According to RPBE on r2SCAN geometries, Ti diffusing by the vacancy mechanism in niobium disilicide (P6222) (on Nb's site, paired with a vacancy of Nb) (remark: not checked against measurements) has a vacancy–solute binding energy, positive for attraction of 0.03 eV. According to optB86b-vdW on r2SCAN geometries, Rh diffusing by the vacancy mechanism in molybdenum phosphide (P-6m2) (on P's site, paired with a vacancy of P) (remark: not checked against measurements; the host rearranges differently round the pair and the lone vacancy) has a vacancy–solute binding energy, positive for attraction of 0.38 eV. According to RPBE on r2SCAN geometries, Ir diffusing by the vacancy mechanism in palladium silicide (P-62m) (on Pd's site, paired with a vacancy of Pd) (remark: not checked against measurements) has a vacancy–solute binding energy, positive for attraction of 0.13 eV. According to optB86b-vdW on r2SCAN geometries, Os diffusing by the vacancy mechanism in tantalum nitride (P-62m) (on Ta's site, paired with a vacancy of Ta) (remark: not checked against measurements; may not be converged with the cell's size) has a vacancy–solute binding energy, positive for attraction of 0.26 eV. At the r²SCAN level, Cd diffusing by the vacancy mechanism in tantalum disilicide (P6222) (on Si's site, paired with a vacancy of Si) (remark: not checked against measurements) shows a vacancy–solute binding energy, positive for attraction of 0.17 eV. According to RPBE on r2SCAN geometries, In diffusing by the vacancy mechanism in niobium nitride (P-6m2) (on N's site, paired with a vacancy of N) (remark: not checked against measurements) has a vacancy–solute binding energy, positive for attraction of 0.65 eV. At the RPBE on r2SCAN geometries level, Nb diffusing by the vacancy mechanism in ruthenium monosilicide (Pm-3m) (on Ru's site, paired with a vacancy of Ru) (remark: not checked against measurements; may not be converged with the cell's size) shows a vacancy–solute binding energy, positive for attraction of -0.06 eV. At the RPBE on r2SCAN geometries level, Zn migration by the vacancy mechanism in Nb4N3 (I4/mmm) (on Nb's site, paired with a vacancy of Nb) (remark: not checked against measurements) shows a vacancy–solute binding energy, positive for attraction of 0.23 eV. At the RPBE on r2SCAN geometries level, Zn diffusing by the vacancy mechanism in tantalum hemicarbide (P-3m1) (on Ta's site, paired with a vacancy of Ta) (remark: not checked against measurements) shows a vacancy–solute binding energy, positive for attraction of 0.85 eV. At the optB86b-vdW on r2SCAN geometries level, Si diffusing by the vacancy mechanism in intermetallic Ni2Al3 (P-3m1) (on Al's site, paired with a vacancy of Al) (remark: not checked against measurements) shows a vacancy–solute binding energy, positive for attraction of 0.13 eV. At the RPBE on r2SCAN geometries level, Mg diffusing by the vacancy mechanism in Ta2AlC (tantalum aluminum carbide) (P63/mmc) (on Al's site, paired with a vacancy of Al) (remark: not checked against measurements) shows a vacancy–solute binding energy, positive for attraction of -0.05 eV. According to PBEsol on r2SCAN geometries, Li diffusing by the vacancy mechanism in titanium silicon carbide (P63/mmc) (on Si's site, paired with a vacancy of Si) (remark: not checked against measurements) has a vacancy–solute binding energy, positive for attraction of -0.01 eV. At the optB86b-vdW on r2SCAN geometries level, Rh migration by the vacancy mechanism in Ru2Al3 (I4/mmm) (on Ru's site, paired with a vacancy of Ru) (remark: not checked against measurements) shows a vacancy–solute binding energy, positive for attraction of 0.07 eV. At the PBEsol on r2SCAN geometries level, vanadium diffusing by the vacancy mechanism in pentatitanium trisilicide (P63/mcm) (on Ti's site, paired with a vacancy of Ti) (remark: not checked against measurements) shows a vacancy–solute binding energy, positive for attraction of 0.02 eV. At the r²SCAN level, Cd diffusing by the vacancy mechanism in zirconium disilicide (Cmcm) (on Si's site, paired with a vacancy of Si, axes c < a < b) (remark: not checked against measurements) shows a vacancy–solute binding energy, positive for attraction of -0.15 eV. According to RPBE on r2SCAN geometries, La migration by the vacancy mechanism in NiAl (Pm-3m) (on Al's site, paired with a vacancy of Al) (remark: not checked against measurements; the host rearranges differently round the pair and the lone vacancy) has a vacancy–solute binding energy, positive for attraction of 1.74 eV.